Q: What does DFT-HSE06 give for the (010) facet of Ti2CoNiSi2 (space group Pmc21, no. 26) (20.7 Å film) (remark: doubtful: it includes the strain energy of another functional's geometry)?
A: The E_surf is 2.79 J/m².

Task: estimate the DFT-HSE06 result for Sc2Fe3Si (space group P63/mmc, no. 194).
Answer: calculated energy gap 0.00 eV

Task: estimate the SevenNet-l3i5 (machine-learned potential) result for neutral interstitial Ba in Ba2CaTaO6 (space group C2/m, no. 12) (30-atom cell, from the pure elements).
Answer: E_f 1.41 eV

Q: What does DFT (LDA) give for Sn on the Ca site in rocksalt calcium oxide (space group Fm-3m, no. 225) (1 in 16)?
A: The calculated widest DOS gap near the Fermi level EF is 1.820 eV and the calculated electronic gap between occupied and empty levels is 1.820 eV.
As measured, undoped CaO (rocksalt, Fm-3m) has a band gap of 6.9 eV.

Q: What does DFT-PBEsol give for CaRu4Ge6 (space group I-42m, no. 121) (remark: without LO-TO splitting)?
A: The highest Γ-point phonon frequency is 320 1/cm.

Q: What does DFT-PBEsol give for a film with its surfaces parallel to the (11-20) planes of Pt2ZnGe2 (about 9 Å thick (on the ordered crystal's own axes), with Ni for the outermost Pt)?
A: The electron work function is 4.50 eV.

Q: What does DFT-PBEsol give for the (11-20) facet of TiAuAl (space group P-6m2, no. 187) (4.3 Å film) (remark: doubtful)?
A: The density of states within about 0.2 eV of the Fermi energy is 1.390 states/eV per atom.

Task: estimate the PET-OMat-S (machine-learned potential) result for Mn substituting for Mg (9-fold site) in Ba3CaMg4 (space group P4/mmm) (1 in 16).
Answer: energy of substitution 1.33 eV